First-principles data

formula; system; method; result
Si; complex of Au at a substitutional site and Bi at a substitutional site, charge -1, spin 1/2, about C1 symmetry; HSE06 hybrid DFT; "total spin-up minus spin-down population of the Au atoms 0.18 electrons; total spin-up minus spin-down population of the Bi atoms 0.01 electrons; total spin-up minus spin-down population of the Si atoms 0.81 electrons"
GaN; Au interstitial, charge +2, spin 1/2, about Cs symmetry; PBEsol on HSE06 geometries; "total spin-up minus spin-down population of the Au atoms 0.12 electrons; total spin-up minus spin-down population of the Ga atoms 0.01 electrons; total spin-up minus spin-down population of the N atoms 0.87 electrons"